Chevrel-phase Mo6SnS8 ([0001] axis strained uniaxially by -0.8%) was studied in LDA (remark: doubtful), where its density of states within about 0.4 eV of the Fermi level equals 0.476 states/eV per atom.